{"formula": "the reaction H2* → 2 H* on Ir(111) precovered with 2.5 (EtCp) per nm²", "case": "1.61 nm² cell", "xc": "harmonic transition-state theory on r2SCAN+rVV10//rev-vdW-DF2", "remark": "the same calculation in rev-vdW-DF2 missed its lab check on clean surfaces' barriers; it may split as it lands; the saddle is mainly another motion than the bond's breaking", "log₁₀ of the forward rate constant kf (s⁻¹) at 200 °C": 8.4, "log₁₀ of the forward rate constant kf (s⁻¹) at 300 °C": 9.0, "log₁₀ of the forward rate constant kf (s⁻¹) at 400 °C": 9.4}
{"formula": "(0001)-oriented β-Si3N4 with 6.0 NH2 and 6.0 NH surface species per nm²", "case": "gain peak (mostly the symmetric C-H stretch of CH3 bonded to O) in the infrared difference spectrum (after less before, reacting groups only, field normal to the surface, 20 cm-1 line width) of the step N-H* + Hf(OMe)4 → N-Hf(OMe)3* + MeOH, supercell cross-section 1.5 nm²", "xc": "r2SCAN+rVV10", "remark": "such values missed their lab check in r2SCAN+rVV10; the product may have lower forms", "harmonic frequency ω [1/cm]": 2932}